We ran r2SCAN+rVV10 with HSE06 band edges on the lanthanum fluorosulfide (001)/hexaindium heptasulfide (101) interface and found that its valence-band edge of LaSF above that of In₆S₇ is -2.12 eV and its conduction-band edge of LaSF above that of In₆S₇ is -0.47 eV.
We ran DFT-r2SCAN on selenium occupying Ge or Si lattice sites at the interface of Si₀.₅Ge₀.₅ on (111)-oriented silicon (impurity sheet density 0.65×10¹⁴ cm⁻²) (remark: the alloy is an ordered stand-in) and found that its E_seg (from bulk Si) is 0.01 eV and its interface segregation energy with respect to a bulk-like site in Si₀.₅Ge₀.₅ is -0.02 eV.
We ran r2SCAN with HSE06 band edges on a Ti₂Pd/3C-SiC(001) Schottky junction (remark: this method failed its lab check) and found that its n-SBH is -0.25 eV and its p-SBH is 2.47 eV.
We ran DFT-HSE06 on Ge in place of Si at the interface of PtSi(110) on Si(111) (1.3×10¹⁴ per cm²) (remark: an idealized interface; the same calculation in r2SCAN failed its lab check) and found that its E(Si site, interior of Si) − E(main interface site) is 0.07 eV, its ΔE (substituting for Si in Si atomic layer 3, relative to the main interface site) is 0.04 eV, its ΔE vs. main interface site (Si site, atomic layer 1 of Si) is 0.00 eV and its relative energy (Si site in bulk-like PtSi vs. main interface site) is 0.46 eV.